First-principles data

* RhW3B3 (Cmcm, No. 63), neutral vacancy on the B sublattice (V(B)) (next to 2 B), 42-atom cell, μ_i = μ_i(pure element): DFT (PBEsol) formation energy 1.6 eV
* HfTaC2 (P4/nmm): PET-OMat-S (machine-learned potential) elastic stiffness c44 158.8 GPa, Poisson's ratio from the Hill-averaged bulk and shear moduli 0.219, longitudinal wave speed c_L in a polycrystal 6.195 km s⁻¹, shear sound speed (polycrystalline) 3.717 km s⁻¹, Debye temperature derived from elastic moduli 537.4 K
* Bi3Se4 (R-3m, No. 166), Ge-for-Bi substitution (Ge(Bi)) (site 2 of 2), on 1 of 12 sublattice sites: DFT-LDA (remark: doubtful) N(E) within ~0.4 eV of E_F 0.331 states/eV per atom
* SrO2 (Cmcm): DFT-LDA calculated minimum direct energy gap 2.773 eV
* LaKSSe (R3m, No. 160), (11-20) face, 4.3 Å slab: hybrid DFT (HSE06) mean NN distance 2.829 Å, film thickness t from the outermost nuclear positions 2.382 Å, closest atom–atom distance 2.678 Å
* NiSe (P6_3/m, No. 176), (0001) face, 5.6 Å slab: DFT (PBEsol) surface energy σ 0.5 J/m²
* Ti2ScLiO6 (Pmc2_1, No. 26), neutral vacancy on the Li sublattice (V(Li)), cell size N_atoms = 40: DFT (PBEsol) net μ_spin per cell 1 μ_B, max. atomic spin moment m_s 0.322 μ_B
* Ti2TeSe6, Po substituting for Te in a sheet, 1 in 5: HISS calculated width of the largest electronic gap close to E_F 1.282 eV, calculated HOMO-LUMO energy gap ΔE_HL 1.282 eV
* ordered Mg0.75Zn0.25Ge0.5Si0.5O3 (P1, No. 1): DFT (r2SCAN) calculated band gap 3.8 eV
* Fe4NiAl5 (P4/mmm): BEEF-vdW magnetic moment per atom 0.1 μB per atom
* GeSb2Te4 (R-3m), (10-11) surface, 7.3 Å film: DFT-LDA (remark: doubtful: it includes the strain energy of another functional's geometry) surface energy σ 0.4 J/m²
* ordered CaIn0.5Ga0.5P (P4mm, No. 99): DFT (PBEsol) N(E) within ~0.4 eV of E_F 0.297 states/eV per atom